With ωB97M-V//ωB97X-D3(BJ), we obtain for gaseous SnF(OH)3 (name: fluorotrihydroxotin) (remark: not checked against measurements) a VIE of 12.12 eV, an adiabatic ionization potential of 11.09 eV, an EA_v of 0.38 eV, an electron affinity (adiabatic) of 1.39 eV and an anion VDE of 3.12 eV.
With ωB97M-V//ωB97X-D3(BJ), we obtain for gaseous BF3(NH3) (name: amminetrifluoroboron) (remark: not checked against measurements; unsure, as CCSD(T) disagrees) a VIE of 13.19 eV.